DFT results

crystal, space group, theory, result
Be1 C8 Cd3 N8 S8, "P1, no. 1", r2SCAN, mass per unit volume 2.08 g/cm³; E_coh 4.61 eV per atom
ordered Ta0.5Nb0.5SeCl, "P3m1, no. 156", r2SCAN+D4, mass per unit volume 6.59 g/cm³
fluorite-type cobalt disilicide, -, r2SCAN, "solar absorptance of a flat surface 42 %; quasi-static Q_LSPR (−ε_1/ε_2) at 633 nm 0.00; reflectivity R(λ = 633 nm) 24 %; polarization-dependent reflectance difference (633 nm) 0 points; plasma frequency anisotropy ω_p,mid/ω_p,max along the principal axes 1"
SrHF (strontium hydride fluoride), "P-62m, no. 189", r2SCAN, thermal pressure coefficient at 300 K (r2SCAN) 3.12 MPa/K
HP3-silicon disulfide, -, "at 0 K, PBEsol", maximum clamped Pockels coefficient r^S 3.16 pm/V; largest n³r at constant strain 40.9 pm/V; max. n³r^S/ε (ε parallel to the field) 5.26 pm/V
LuScS2, P4/mmm, r2SCAN, mass per unit volume 6.35 g/cm³; signed distance to the hull of all other phases (positive above) 11 meV atom⁻¹; E_coh 5.65 eV per atom; N(E_F) 0.48 per eV per atom
chalcopyrite-type NaPN2, -, r2SCAN, mass per unit volume 3.16 g/cm³
ordered In0.2Al0.8Sb, "Imm2, no. 44", r2SCAN+rVV10 with independent particles and r2SCAN+rVV10's gap, independent-particle electronic dielectric constant 11.15; difference in optical absorption threshold between polarizations 0.11 eV
ZrSn, F-43m, r2SCAN+rVV10, mass per unit volume 4.95 g/cm³; signed distance to the hull of all other phases (positive above) 1198 meV atom⁻¹; E_coh 4.17 eV per atom
Bi2 S1 Se1 Te1, "R3m, no. 160", r2SCAN+rVV10, V/N 29.9 Å^3/atom
N4 Sc1 Zr3, "Pm-3m, no. 221", r2SCAN, "ω_p,min over all directions 7.64 eV; largest plasma energy ħω_p along any direction 7.64 eV; rms Fermi velocity 9.97 10⁵ m/s; resistivity–mean free path product 8.5 10⁻¹⁶ Ω m²; resistivity–mean free path product along the most favorable axis 8.5 10⁻¹⁶ Ω m²; resistivity times electron mean free path along the axis where the product is largest 8.5 10⁻¹⁶ Ω m²"
NaCN2H (sodium hydrogen cyanamide), "Pbcm, no. 57", "r2SCAN, of the electrons alone, at long wavelengths", index of refraction (n) 1.574; refractive index anisotropy (Δn) 0.290
SI2, P42nm, r2SCAN, maximum thickness-extensional electromechanical coupling coefficient k_t² 31.2 %; piezoelectric coefficient e_33 along the direction of its maximum 1.70 C m⁻²
BaIr2As2, I4/mmm, PBEsol with the coupling to phonons, Sommerfeld constant γ 11.46 mJ/(mol K²)
Au2 C6 K3, "P-3m1, no. 164", "r2SCAN+rVV10, from the optical spectrum", plasma frequency ω_p of the free electrons 2.92 eV
LiOCN, R3m, HSE06, computed E_gap 6.28 eV